ωB97M-V//r2SCAN+rVV10 gives the reaction Ga(SCH3)* + F* + CH3SH(g) → Ga(SCH3)2* + HF(g) at a top Ga atom (originally bonded to 3 F and 2 O) on β-Ga2O3(010) slab with a fluorinated surface holding 11.6 F per nm² (periodic surface cell, 1.37 nm² in area) (remark: not checked against measurements; a state may be metastable; the surface is metastable, as it has a lower form) a reaction energy of the ligand's uptake of -0.13 eV.